Computed values

- triclinic Pb₅Ti₅O₁₄ (P1, no. 1), (010) surface plane: r2SCAN+U (remark: may be polar) surface formation energy 0.66 J/m2
- tetragonal CuAu₂TaSe₄ (P-42m, no. 111): HSE06 calculated minimum direct energy gap 2.04 eV
- ZnAl5 (P63/mmc): r2SCAN hyperbolic bandwidth 0.00 eV, chroma √(a*² + b*²) 0.0, CIELAB L* 96, a* 0.00, b* 0.0, smallest principal plasma frequency ħω_p 9.02 eV
- BN (F-43m): r2SCAN modulus of elasticity in shear 403 GPa, elastic modulus (E) 901 GPa [experiment: shear modulus = 405 GPa (cubic (c-BN)), Young's modulus = 909.05 GPa (cubic, 298 K, isotropic aggregate average from single-crystal elastic constants)]